Compound, Symmetry, System, Method, Remark, Result
CaAgSbTe3, P2_1/m, "missing Te atom, site 2e at 0.74 0.25 0.99", DD-RSH-CAM, further charges may be stable, (2+/0) charge transition level above the VBM 0.48 eV; (2+/0) charge transition level below the CBM 0.75 eV
Ba4TiSb4, P4_2/nmc, substitutional C impurity at the Sb site, HSE06, -, (1+/1-) charge transition level above the VBM 0.42 eV; (1+/1-) charge transition level below the CBM 0.67 eV
melilite-type Ba2ZnGe2O7, -, substitutional Sb impurity at the Ge site, r2SCAN with HSE06 band edges, -, (1+/0) charge transition level above the VBM 3.02 eV; donor ionization energy (1+/0) 2.02 eV; acceptor ionization energy (0/1-) 3.54 eV; (0/1-) charge transition level below the CBM 1.50 eV
zinc silicate phase II, -, substitutional Cl impurity at the O site, HSE06, -, (1+/0) charge transition level above the VBM 4.67 eV; donor ionization energy (1+/0) 0.06 eV
Sn2TeSe6, C2/m, interstitial H, r2SCAN+rVV10 with HSE06 band edges, -, (1+/0) charge transition level above the VBM 0.58 eV; donor ionization energy (1+/0) 0.01 eV
InAsS3, Pnma, interstitial S, HSE06, further charges may be stable, (4+/2+) charge transition level above the VBM 0.52 eV; (4+/2+) charge transition level below the CBM 1.14 eV; (2+/0) charge transition level above the VBM 0.91 eV; (2+/0) charge transition level below the CBM 0.75 eV
ferroelectric orthorhombic hafnium oxide, -, oxygen divacancy, r²SCAN, -, (4+/2+) charge transition level above the VBM 2.90 eV; (2+/1+) charge transition level above the VBM 2.92 eV; (1+/0) charge transition level above the VBM 3.16 eV; (0/2-) charge transition level above the VBM 4.36 eV; (2-/4-) charge transition level above the VBM 4.59 eV
C15H12Br2N2O3, Cc, "missing H atom, site 4a at 0.25 0.03 0.76", r2SCAN+rVV10 with HSE06 band edges, further charges may be stable, acceptor ionization energy (0/1-) 1.62 eV; (0/1-) charge transition level below the CBM 1.57 eV